Calculations on interstitial C (C(i)) diffusion in hafnon (hafnium(IV) silicate) (path: the lowest for long-range travel along one line, charge -2) with DFT (r2SCAN) (remark: a rival form or path lies close; not checked against measurements) yield an activation volume for migration (positive when the barrier increases with pressure) of -7.9 Å^3, a biaxial strain sensitivity of the activation energy for migration, (001) plane, tension positive of 271 meV/%, a lowest (signed) strain coefficient of the migration energy among orientations, under uniaxial tension along [100] of 61 meV/% and an upper limit over orientations of the slope of hopping barrier versus tensile strain, uniaxial loading along [100] of 195 meV/%.
Calculations on Pd migration by the vacancy mechanism in Cu (Fm-3m) (path: the lowest for long-range travel, on Cu's site, paired with a vacancy of Cu) with DFT (r2SCAN) (remark: a rival form or path lies close; the same calculation in PBEsol missed its lab check) yield an activation volume for migration (positive when the barrier increases with pressure) of 1.0 Å^3, a dE_m/dε for in-plane biaxial strain, (111) plane (ε > 0 in tension, min. over orientations) of -36 meV/%, a strain derivative of the migration barrier for biaxial strain in the (111) plane (tensile positive), maximum over orientations of 9 meV/%, a lowest (signed) strain coefficient of the migration energy among orientations, under uniaxial tension along [100] of -64 meV/% and an upper limit over orientations of the slope of hopping barrier versus tensile strain, uniaxial loading along [100] of 29 meV/%.
Calculations on interstitial Ag (Ag(i)) diffusion in 3C-carborundum (path: the lowest for long-range travel, charge +1) with DFT (PBEsol) (remark: a rival form or path lies close; not checked against measurements) yield an activation volume for migration (positive when the barrier increases with pressure) of 0.4 Å^3, a dE_m/dε for in-plane biaxial strain, (001) plane (ε > 0 in tension, min. over orientations) of -22 meV/%, a strain derivative of the migration barrier for biaxial strain in the (001) plane (tensile positive), maximum over orientations of 1 meV/%, a lowest (signed) strain coefficient of the migration energy among orientations, under uniaxial tension along [110] of -135 meV/% and an upper limit over orientations of the slope of hopping barrier versus tensile strain, uniaxial loading along [110] of 111 meV/%.
Calculations on P migration by the vacancy mechanism in zinc-blende GaAs (F-43m) (path: the lowest for long-range travel, on As's site, paired with a vacancy of As, charge +1) with DFT (PBEsol) (remark: a rival form or path lies close; the same calculation in r2SCAN missed its lab check) yield an activation volume for migration (positive when the barrier increases with pressure) of 5.4 Å^3, a dE_m/dε for in-plane biaxial strain, (001) plane (ε > 0 in tension, min. over orientations) of -129 meV/%, a strain derivative of the migration barrier for biaxial strain in the (001) plane (tensile positive), maximum over orientations of 181 meV/%, a lowest (signed) strain coefficient of the migration energy among orientations, under uniaxial tension along [110] of -84 meV/% and an upper limit over orientations of the slope of hopping barrier versus tensile strain, uniaxial loading along [110] of 106 meV/%.
Calculations on interstitial He (He(i)) diffusion in hafnium zirconate (HfZrO4) (Pc) (an ordered alloy, path: the lowest for long-range travel within one plane, charge 0) with DFT (PBEsol) (remark: a rival form or path lies close; not checked against measurements) yield an activation volume for migration (positive when the barrier increases with pressure) of -2.1 Å^3, a biaxial strain sensitivity of the activation energy for migration, (001) plane, tension positive of 107 meV/% and a strain sensitivity of the diffusion (migration) barrier, ∂E_m/∂ε, uniaxial stress along [100], tension positive of -7 meV/%.
Calculations on S migration by the interstitial mechanism in monoclinic HfO2 (P21/c) (path: the lowest for long-range travel within one plane, charge +2) with DFT (PBEsol) (remark: a rival form or path lies close; not checked against measurements) yield an activation volume for migration (positive when the barrier increases with pressure) of 11.5 Å^3, a biaxial strain sensitivity of the activation energy for migration, (001) plane, tension positive of 69 meV/% and a strain sensitivity of the diffusion (migration) barrier, ∂E_m/∂ε, uniaxial stress along [100], tension positive of -55 meV/%.
With DFT (PBEsol), we obtain for N migration by the interstitial mechanism in diamond cubic Si (Fd-3m) (path: the lowest for long-range travel, charge -1) (remark: the same calculation in r2SCAN missed its lab check) an activation volume for migration (positive when the barrier increases with pressure) of -7.8 Å^3, a dE_m/dε for in-plane biaxial strain, (001) plane (ε > 0 in tension, min. over orientations) of -51 meV/%, a strain derivative of the migration barrier for biaxial strain in the (001) plane (tensile positive), maximum over orientations of 268 meV/%, a lowest (signed) strain coefficient of the migration energy among orientations, under uniaxial tension along [110] of -24 meV/% and an upper limit over orientations of the slope of hopping barrier versus tensile strain, uniaxial loading along [110] of 196 meV/%.
Calculations on diffusion of C-site N via C vacancies in rock-salt titanium(IV) carbide (Fm-3m) (path: the lowest for long-range travel) with DFT (PBEsol) (remark: a rival form or path lies close; not checked against measurements) yield an activation volume for migration (positive when the barrier increases with pressure) of 7.6 Å^3, a dE_m/dε for in-plane biaxial strain, (001) plane (ε > 0 in tension, min. over orientations) of -323 meV/%, a strain derivative of the migration barrier for biaxial strain in the (001) plane (tensile positive), maximum over orientations of -136 meV/%, a lowest (signed) strain coefficient of the migration energy among orientations, under uniaxial tension along [100] of -132 meV/% and an upper limit over orientations of the slope of hopping barrier versus tensile strain, uniaxial loading along [100] of 21 meV/%.